Computed values

1. the reaction Rh(MeCp)(chd)* → Rh(MeCp)* + chd* on Rh(111) precovered with 7.6 CO per nm², 1.57 nm² cell, chd: 1,3-cyclohexadiene: harmonic transition-state theory on r²SCAN+rVV10//rev-vdW-DF2 (remark: the same calculation in rev-vdW-DF2 missed its lab check on clean surfaces' barriers; the barrier may be too high, as the path starts above the reactants' lowest state; any barrier to entering the layer is left out; the slab's lower magnetic state isn't used; may be too fast, as any rise to the separated fragments isn't counted) log10 of the probability of reaction per impinging gas molecule at 300 °C, provided the layer does not block it 0.0
2. reaction Co(tmeda)Cl2* → Co(tmeda)Cl* + Cl* on Si-terminated CoSi2(111) precovered with 8.1 Cl per nm², 1.49 nm² cell, tmeda: tetramethylethylenediamine: harmonic transition-state theory on rev-vdW-DF2 (remark: this method missed its lab check on clean surfaces' barriers; the barrier may be far too high, as the path may not begin at the reactant's lowest pose; the surface itself rearranges; only an estimate, as no saddle converged; may be too fast, as any rise to the separated fragments isn't counted) log10 of the probability of reaction per impinging gas molecule at 300 °C, provided the layer does not block it -15.1
3. reaction Ru(CH2CHCH2)2(cod)* → Ru(CH2CHCH2)(CH2CHCH)(cod)* + H* on Ru(0001) precovered with 7.5 O per nm², 1.59 nm² cell, cod: 1,5-cyclooctadiene: harmonic transition-state theory on rev-vdW-DF2 (remark: this method missed its lab check on clean surfaces' barriers; any barrier to entering the layer is left out; may be too fast, as any rise to the separated fragments isn't counted) log10 of the probability of reaction per impinging gas molecule at 300 °C, provided the layer does not block it 0.0
4. reaction AlI3* → AlI2* + I* on Al-terminated γ-TiAl(110) precovered with 3.7 CH3CH(CH3)O per nm², simulation cell of 1.37 nm² in the surface plane: harmonic transition-state theory on optB88-vdW//rev-vdW-DF2 (remark: the same calculation in rev-vdW-DF2 missed its lab check on clean surfaces' barriers; the saddle has no imaginary mode on a rigid slab; the layer rearranges into a higher form than its reference, and a lower one may exist; the search may have missed a lower arrangement of the layer; the barrier may be too low, as DFT didn't follow the whole path; any barrier to entering the layer is left out; an earlier saddle may be higher; may be too fast, as any rise to the separated fragments isn't counted) log10 of the probability of reaction per impinging gas molecule at 300 °C, provided the layer does not block it -0.5
5. the reaction NiCp(NO)* → Ni(cyclo[CCHCHCHCH])(NO)* + H* on Al-terminated NiAl(100): harmonic transition-state theory on optB88-vdW//rev-vdW-DF2 (remark: the same calculation in rev-vdW-DF2 missed its lab check on barriers; it probably has a faster way to split) reactive sticking coefficient at 300 °C (log10) 0.0
6. SiH3Cl* → SiH2Cl* + H* step on Si-terminated TaSi2(10-12) at a CH3O precoverage of 7.9 nm⁻², simulation cell of 1.53 nm² in the surface plane: harmonic transition-state theory on optB88-vdW//rev-vdW-DF2 (remark: the same calculation in rev-vdW-DF2 missed its lab check on clean surfaces' barriers; the layer has a lower arrangement that the search missed; the saddle has no imaginary mode on a rigid slab; the surface itself rearranges; the search may have missed a lower arrangement of the layer; may include a further rebuilding of the surface; any barrier to entering the layer is left out; the saddle is mainly another motion than the bond's breaking) log10 of the probability of reaction per impinging gas molecule at 300 °C, provided the layer does not block it -4.1
7. N2H4(ads) → NH2NH(ads) + H(ads) on Mo(110) at a C6H6 precoverage of 1.1 nm⁻², simulation cell of 1.75 nm² in the surface plane: harmonic transition-state theory on r²SCAN+rVV10//rev-vdW-DF2 (remark: the same calculation in rev-vdW-DF2 missed its lab check on clean surfaces' barriers; any barrier to entering the layer is left out) log10 of the probability of reaction per impinging gas molecule at 300 °C, provided the layer does not block it 0.0
8. dissociation of adsorbed Ti(CH3)Cl3 into adsorbed TiCl3 and CH3 on Al-terminated Al3Ti(110) with 10.7 preadsorbed C atoms per nm², simulation cell of 1.4 nm² in the surface plane: harmonic transition-state theory on rev-vdW-DF2 (remark: this method missed its lab check on clean surfaces' barriers; the layer has a lower arrangement that the search missed; the surface itself rearranges; counts from the reactant's rearranged layer; the top may be too high, as its layer is in a higher form than the reactant's; may include a further rebuilding of the surface; any barrier to entering the layer is left out) log10 of the probability of reaction per impinging gas molecule at 300 °C, provided the layer does not block it 0.0
9. the reaction AlH3(N(CH3)3)* → AlH2(N(CH3)3)* + H* on Al-terminated RuAl(100) precovered with 2.5 (EtCp) per nm², 1.61 nm² cell: harmonic transition-state theory on r²SCAN+rVV10//rev-vdW-DF2 (remark: the same calculation in rev-vdW-DF2 missed its lab check on clean surfaces' barriers; the layer rearranges into a higher form than its reference, and a lower one may exist; the search may have missed a lower arrangement of the layer; any barrier to entering the layer is left out; may be too fast, as any rise to the separated fragments isn't counted) log10 of the probability of reaction per impinging gas molecule at 300 °C, provided the layer does not block it -2.0
10. reaction AlH3(N(CH3)3)* → AlH3* + N(CH3)3* on Al/Ir-terminated IrAl(110) precovered with 9.8 F per nm², simulation cell of 1.02 nm² in the surface plane: harmonic transition-state theory on optB88-vdW//rev-vdW-DF2 (remark: the same calculation in rev-vdW-DF2 missed its lab check on clean surfaces' barriers; the layer has a lower arrangement that the search missed; the surface itself rearranges; counts from the reactant's rearranged layer; the search may have missed a lower arrangement of the layer; may include a further rebuilding of the surface; no saddle was found on the path; may be too fast, as any rise to the separated fragments isn't counted) log10 of the probability of reaction per impinging gas molecule at 300 °C, provided the layer does not block it 0.0
11. dissociation of adsorbed SiF3N(CH3)2 into adsorbed SiF2N(CH3)2 and an adsorbed F atom on Si-terminated PtSi(011) (axes b < a < c): harmonic transition-state theory on rev-vdW-DF2 (remark: this method missed its lab check on barriers) reactive sticking coefficient at 300 °C (log10) -2.6
12. reaction SiH3Cl* → SiH3* + Cl* on Si-terminated tetragonal MoSi2(112) precovered with 3.6 (Cp) per nm², simulation cell of 1.65 nm² in the surface plane: harmonic transition-state theory on RPBE//rev-vdW-DF2 (remark: the barrier may be too high, as the path starts above the reactants' lowest state; the layer rearranges into a higher form than its reference, and a lower one may exist; the search may have missed a lower arrangement of the layer) log10 of the probability of reaction per impinging gas molecule at 300 °C, provided the layer does not block it -22.6
13. the reaction CH3CH(CH3)OH* → CH3CH(CH3)O* + H* on Ir(111) precovered with 7.8 CO per nm², 1.03 nm² cell: harmonic transition-state theory on optB88-vdW//rev-vdW-DF2 (remark: the same calculation in rev-vdW-DF2 missed its lab check on clean surfaces' barriers; the layer rearranges into a higher form than its reference, and a lower one may exist; any barrier to entering the layer is left out; may be too fast, as any rise to the separated fragments isn't counted) log10 of the probability of reaction per impinging gas molecule at 300 °C, provided the layer does not block it -5.8
14. reaction Al(C2H5)3* → Al(C2H5)2* + C2H5* on Al/Sc-terminated Al3Sc(111) precovered with 3.4 N(CH3)2 per nm², simulation cell of 1.16 nm² in the surface plane: harmonic transition-state theory on r²SCAN+rVV10//rev-vdW-DF2 (remark: the same calculation in rev-vdW-DF2 missed its lab check on clean surfaces' barriers; the layer rearranges into a higher form than its reference, and a lower one may exist; any barrier to entering the layer is left out; may be too fast, as any rise to the separated fragments isn't counted) log10 of the probability of reaction per impinging gas molecule at 300 °C, provided the layer does not block it -9.3
15. the reaction Al(C2H5)3* → Al(C2H5)2* + C2H5* on Al-terminated Al3Ta(110) precovered with 5.0 I per nm², 1.4 nm² cell: harmonic transition-state theory on rev-vdW-DF2 (remark: this method missed its lab check on clean surfaces' barriers; the saddle has no imaginary mode on a rigid slab; any barrier to entering the layer is left out; may be too fast, as any rise to the separated fragments isn't counted) log10 of the probability of reaction per impinging gas molecule at 300 °C, provided the layer does not block it -2.1
16. the reaction Rh(CH2CHCH2)(CO)2* → Rh(CO)2* + CH2CHCH2* on Si-terminated MnP-type RhSi(011) (axes b < a < c) precovered with 20.2 Rh per nm², 1.58 nm² cell: harmonic transition-state theory on rev-vdW-DF2 (remark: this method missed its lab check on clean surfaces' barriers; the surface itself rearranges; may be too fast, as any rise to the separated fragments isn't counted) reactive sticking coefficient at 300 °C (log10) 0.0